DFT results

Ti(C₂H₅)I₃* → TiI₃* + C₂H₅* on the Al-terminated γ-TiAl (110) surface | rev-vdW-DF2 | transition-state Ti–C bond length for the bond being broken 3.67 Å | ν$_{imag}$ of the transition state (magnitude, slab frozen) 28 cm⁻¹ | net atomic Bader charges summed over the adsorbate in the transition state -1.57 e | ZPE difference between transition state and initial state -0.04 eV